DFT results

the prereaction adduct in the vapor-phase silylation CoCl2 + SiH4 → Co(SiH3)Cl + HCl (total spin 3/2) was studied in ωB97X-D3(BJ), where its net spin population on the first reactant's atoms equals 2.89.
Within ωB97X-D3(BJ), the gas-phase PtCl2(CO)2 + SiH3 → PtCl(CO)2 + SiH3Cl abstraction transition state (doublet-state reaction) is found to have a net spin population on the first reactant's atoms of 0.89.